Simulation summary

| Compound | Space group | Case | Functional | Remark | Average nearest-neighbor outward relaxation at the defect site [Å] | Largest displacement of a host atom [Å] |
|---|---|---|---|---|---|---|
| CuGa4Al | I4/mcm | V_Al⁰ defect, 24-atom cell | r2SCAN | - | -0.101 | 0.141 |
| ZrPd5As | P4/mmm | V_As⁰ defect, 28-atom cell | r2SCAN | - | -0.021 | 0.026 |
| Ca2CdI6 | C2/m | neutral Ca vacancy, 27-atom cell | r²SCAN+D3(BJ) | - | 0.017 | 0.848 |
| ZrPd12Bi3 | P4/mmm | neutral Bi vacancy (site 2 of 2), 32-atom cell | r2SCAN | - | -0.067 | 0.217 |
| Ti6TaSiC4 | P-6m2 | V_Ta⁰ defect, 48-atom cell | r2SCAN | - | -0.012 | 0.105 |
| AlB2P2As | P21 | V_P⁰ defect (next to 4 B), 48-atom cell | r2SCAN | - | 0.347 | 0.415 |
| Hf4CN3 | C2/m | neutral Hf vacancy (site 4 of 4), 48-atom cell | r2SCAN | - | 0.116 | 0.132 |
| Zr2TiPtSi4 | Pm | Zr_Ti⁰ defect, 32-atom cell | r2SCAN | - | 0.052 | 0.084 |
| CrAsSe | Pca21 | V_Cr⁰ defect, 24-atom cell | r2SCAN | - | 0.159 | 0.359 |
| CuZnF5 | C2/c | V_F⁰ defect (site 1 of 3), 28-atom cell | r2SCAN | not the ground state | -0.027 | 0.385 |
| Rh2PdSi2 | P4/mbm | V_Pd⁰ defect, 30-atom cell | PBEsol | - | -0.017 | 0.054 |
| Ta3Nb2Mo2P7 | P3m1 | V_P⁰ defect (site 6 of 7), 42-atom cell | r2SCAN | - | 0.002 | 0.067 |
| La2PdCu3 | Fmmm | V_Pd⁰ defect, 36-atom cell | r2SCAN | - | -0.022 | 0.030 |
| D019 Mg3Y | - | Mg_Y⁰ defect, 24-atom cell | r2SCAN | - | -0.044 | 0.254 |
| ZrFeNiSi2 | I-4m2 | V_Fe⁰ defect, 25-atom cell | r2SCAN | - | -0.138 | 0.138 |
| In6Se3S2 | C2/m | V_S⁰ defect, 33-atom cell | r2SCAN | - | -0.289 | 0.504 |
| Pb7SSe2Te4 | P1 | V_Pb⁰ defect (site 1 of 7), 28-atom cell | PBEsol | - | -0.034 | 0.292 |
| LaNi2Si2 | P4/nmm | Si_Ni⁰ defect (4-fold site), 30-atom cell | r2SCAN | - | 0.105 | 0.109 |
| NaGeCl3 | R3c | V_Cl⁰ defect, 30-atom cell | r2SCAN | - | -0.323 | 0.328 |
| Nb4AlGeC2 | P-6m2 | neutral Nb-on-Ge antisite, 32-atom cell | r2SCAN | - | 0.079 | 0.101 |
| Sr2Au3Zn4Al | P-4m2 | V_Sr⁰ defect, 30-atom cell | r2SCAN | - | -0.063 | 0.504 |
| RbKAuSb | Ama2 | K_Au⁰ defect, 32-atom cell | r2SCAN | - | 0.177 | 0.444 |
| Hg2ZnO3 | Cmc21 | V_Zn⁰ defect, 36-atom cell | r2SCAN | - | 0.371 | 1.044 |
| Y3VPd12 | P4/mmm | v_Y⁰ defect (site 2 of 2), 32-atom cell | r2SCAN | - | -0.061 | 0.201 |